Calculated properties

amorphous InGaZnO₄, O atom (bonded to 2 In and 1 Ga; 2.81 Å from the defect) at an O vacancy (charge +2; the missing O was bonded to 2 In and 1 Ga; nearest metals Ga at 2.1 Å, In at 2.5 Å, In at 2.5 Å, Ga at 2.6 Å and Ga at 3.3 Å); LAK on r²SCAN geometries (remark: such values missed their lab check; a learned potential made the glass); NQCC C_Q for ¹⁷O 3.64 MHz
a-InGaZnO (In:Ga:Zn = 2:1:2), O atom (bonded to 2 In, 1 Ga and 1 Zn; to 3 In and 1 Ga without the defect; 3.30 Å from the defect) at an O vacancy holding one H (charge -1; as H on metal; the missing O was bonded to 1 In, 1 Ga and 2 Zn; nearest metals Ga at 1.5 Å, In at 1.9 Å, Zn at 2.2 Å, In at 3.0 Å and In at 3.6 Å); HSE06 on r²SCAN geometries (remark: such values missed their lab check; a learned potential made the glass; metals trap two of the electrons, and in HSE06 such forms are almost never as stable as charge +1); NQCC C_Q for ¹⁷O 3.93 MHz
amorphous In-Ga-Zn oxide (In:Ga:Zn = 2:1:1), O atom (bonded to 3 In and 1 Zn; 3.78 Å from the defect) at interstitial H (charge +1; as a hydroxyl; nearest metals Ga at 2.4 Å, In at 2.5 Å, Zn at 2.6 Å, In at 2.6 Å and Zn at 3.0 Å); HSE06 on r²SCAN geometries (remark: such values missed their lab check; a learned potential made the glass); NQCC C_Q for ¹⁷O 2.39 MHz